LDA run on monoclinic Al2Ga4AsSb5 [C2], (100) surface, 19.2 Å thick finished: ionization potential = 4.71 eV
HSE06 run on monoclinic SnTl2HgI4 [C2/m], (010) surface, 7.0 Å thick finished: ionization potential = 5.66 eV
BEEF-vdW run on rhombohedral Ca2NH (calcium nitride hydride) [R-3m], (11-20) surface, 10.6 Å thick finished: ionization potential = 3.24 eV
TASK run on tetragonal NbNaK2Se4 [I-42m], (100) surface, 4.0 Å thick finished: ionization potential = 5.87 eV
r2SCAN run on monoclinic ZnCd2SeTe2 [Cm], (010) surface, 8.8 Å thick finished: ionization potential = 5.69 eV
LDA run on In4NP3, slab model of the (11-20) surface, ~10 Å thick, outermost P replaced by As finished: ionization potential = 5.14 eV
optPBE-vdW run on rhombohedral SiSbTe3 [R-3], nanosheet, 4-layer-thick film finished: ionization potential = 5.00 eV
r2SCAN+D3(BJ)-ATM run on monoclinic Mo2Sn2S5Se3 [Cm], nanosheet, 1-layer slab (remark: doubtful) finished: ionization potential = 5.62 eV